DFT results

* tetragonal AlSi2TaO8 (No. 119): PBE reciprocal of the direction-averaged inverse hole effective mass 1.997 m_0
* In5ScN6 (P31m): PBEsol (remark: without LO-TO splitting) top zone-centre optical mode 584 cm⁻¹
* L12 Pt3Ag (No. 221): PBEsol compression modulus 240 GPa
* tetragonal Pb2BiNbO6 (No. 123): r2SCAN electronic DOS g(E_F) 0.192 states/eV per atom